| Compound | Space group | Method | Hole effective mass (harmonic mean over directions) [m_e] | G_VRH [GPa] | VRH Young's modulus [GPa] | C11 [GPa] | C12 [GPa] |
|---|---|---|---|---|---|---|---|
| NiPt2Si3Ti3 | P3m1 | r2SCAN | 2.054 | 82.37 | 213.6 | 291.6 | 121.6 |